r²SCAN on r²SCAN+rVV10 geometries gives a freestanding (1̄01)-oriented monoclinic Hf₀.₅Zr₀.₅O₂ (P21/c) thin film with a thickness of 8 cation layers (layered Hf/Zr ordering, 1 adsorbed HF per face, 35 Å² surface cell) (remark: not checked against measurements) an E_surf (mean of both faces, relative to the crystal and free HF at 0 K) of 0.4 J/m^2, an E_rel w.r.t. monoclinic P21/c bulk and HF(g) at 0 K of 106.3 meV per cation and an integral adsorption energy per HF, starting from the uncovered film (negative for exothermic uptake) of -2.490 eV.
one-shot HSE06 on r²SCAN+rVV10 orbitals and geometries gives a substrate-free ZrO₂ film with a thickness of 6 cation layers, cut parallel to the (010) plane of the polar Pca21 crystal (polar along c, each face carrying 1 HCl per 27 Å² surface cell) (remark: not checked against measurements) an E_surf (mean of both faces, relative to the crystal and free HCl at 0 K) of 0.6 J/m^2, an E_rel w.r.t. monoclinic P21/c bulk and HCl(g) at 0 K of 240.3 meV per cation, a bulk energy of the parent phase with respect to monoclinic P21/c bulk of 62.4 meV per cation and an integral adsorption energy per HCl, starting from the uncovered film (negative for exothermic uptake) of -1.858 eV.